First-principles data

We ran rev-vdW-DF2 on cyclo[C(CH3)(O)CHCCHCH]_ads → cyclo[C(CH3)(O)CHCCCH]_ads + H_ads at the rhodium (100) surface and found that its C-H distance in the transition state (breaking bond) is 1.68 Å, its magnitude of the transition state's imaginary frequency (rigid slab) is 774 cm-1, its net Bader charge on the adsorbate in the transition state is -0.83 e and its zero-point correction to the forward barrier is -0.14 eV. We ran rev-vdW-DF2 on the reaction Mo(CH2CHCH2)Cp(CO)2* → Mo(cyclo[CCHCHCHCH])(CH2CHCH2)(CO)2* + H* on Mo(321) precovered with 6.6 CO per nm² (cell cross-section 1.67 nm^2) (remark: the barrier may be far too high, as the path may not begin at the reactant's lowest pose; the barrier may be too low, as DFT didn't follow the whole path) and found that its C-H distance in the transition state (breaking bond) is 1.59 Å, its magnitude of the transition state's imaginary frequency (rigid slab) is 1053 cm-1, its net Bader charge on the adsorbate in the transition state is -2.11 e and its zero-point correction to the forward barrier is -0.04 eV. We ran rev-vdW-DF2 on HCHO* → HCO* + H* on the Al-terminated NiAl(100) surface and found that its C-H distance in the transition state (breaking bond) is 1.79 Å, its magnitude of the transition state's imaginary frequency (rigid slab) is 574 cm-1, its net Bader charge on the adsorbate in the transition state is -1.68 e and its zero-point correction to the forward barrier is -0.16 eV. When the dissociation of adsorbed CH3CH into adsorbed CH3C and H on the Si/Ti-terminated Ti5Si3(0001) surface is calculated with rev-vdW-DF2 (remark: the program warned about an electronic state), the C-H distance in the transition state (breaking bond) is 1.56 Å, the magnitude of the transition state's imaginary frequency (rigid slab) is 915 cm-1, the net Bader charge on the adsorbate in the transition state is -1.34 e and the zero-point correction to the forward barrier is -0.12 eV.